According to BLYP, a V_Ba^{×} center in BaYF5 (barium yttrium fluoride) (P4/mmm) (28-atom simulation cell) has a net spin moment of the cell of 1.997 μB and a largest spin moment on one atom of 0.264 μB.
At the r²SCAN+D3(BJ) level, a P_O center (next to 2 Ba and 2 La) in BaLa2O4 (barium lanthanum oxide) (Cmcm) (x_P = 12.5%) (remark: doubtful) shows a net spin moment of the cell of 0.143 μB and a largest spin moment on one atom of 0.099 μB.
According to vdW-DF2, a V_Y^{×} center in LaYO3 (lanthanum yttrium oxide) (P-6m2) (30-atom simulation cell) has a net spin moment of the cell of 3 μB and a largest spin moment on one atom of 0.215 μB.
According to MS0, an O_F center in Na2TiF6 (sodium titanium fluoride) (P-31m) (site fraction 1/18) has a net spin moment of the cell of 1 μB and a largest spin moment on one atom of 0.747 μB.